First-principles data

| formula | case | method | remark | result |
|---|---|---|---|---|
| H-substituted O site in an a-Al2O3 stack with W(110) electrodes on both sides and 6.2 more O per square nanometre | 1.5 angstrom from the electrode's outer atomic plane at interface no. 1, bonding partners 1 Al and 3 W, 8.8×10¹³ per square centimetre | LAK | one site in one model; the defect moves or rebonds away from this site; unstable Bader basins | Bader charge transfer from defect to electrode, in electrons gained by the electrode 0.65; atoms-in-molecules (AIM) net charge on the hydrogen atom -0.65 e |
| interstitial O in a stack of monoclinic HfO2(001) between TiN(111) electrodes | 1.3 Å from the electrode's outer plane at interface 2, 6.3×10¹³ per cm² | r²SCAN | one site in one model | Bader charge transfer from defect to electrode, in electrons gained by the electrode -0.72; O–Ti bond length, the shortest bond of the O atom 2.06 Å; atoms-in-molecules (AIM) net charge on the oxygen atom -1.42 e |
| interstitial B in a stack of monoclinic ZrO2(010) between TiN(001) electrodes with 5.5 more O per nm² | 1.2 Å from the electrode's outer plane at interface 1, 9.2×10¹³ per cm² | PBEsol | one site in one model | Bader charge transfer from defect to electrode, in electrons gained by the electrode 1.44; atoms-in-molecules (AIM) net charge on the boron atom 2.28 e |
| Ti on Hf's site in a stack of orthorhombic Hf0.5Zr0.5O2 between TiN(111) electrodes with 5.6 more O per nm² | 3.0 Å from the electrode's outer plane at interface 1, in the orthorhombic Hf0.5Zr0.5O2, at a site bonded to 7 O, 6.3×10¹³ per cm² | LAK | one site in one model | Bader charge transfer from defect to electrode, in electrons gained by the electrode -0.43; atoms-in-molecules (AIM) net charge on the titanium atom 1.82 e |